| Compound | Case | Functional | Remark | Oxygen-17 quadrupolar coupling C_Q [MHz] |
|---|---|---|---|---|
| amorphous InGaZnO4 (cooled at 3 K/ps) | O atom (bonded to 1 In and 2 Ga; 3.06 Å from the defect) at an O vacancy (charge +2; the missing O was bonded to 3 In and 1 Zn; nearest metals In at 2.2 Å, In at 2.3 Å, In at 2.6 Å, Zn at 2.7 Å and Ga at 3.1 Å) | LAK on r2SCAN geometries | such values missed their lab check; a learned potential made the glass | 5.48 |